DFT results

Crystal	Symmetry	Case	Functional	Average distance from Mo to its 7 nearest neighbors [angstrom]
B3MoV	Amm2, no. 38	1/1 superlattice	r2SCAN	2.319